DFT results

With DFT (r2SCAN), we obtain for orthorhombic calcium gallium oxide (CaGa2O4) [Pnma] a density of 4.68 g/cm³, an energy above competing phases of 22 meV/atom and a cohesive energy of 5.17 eV/atom.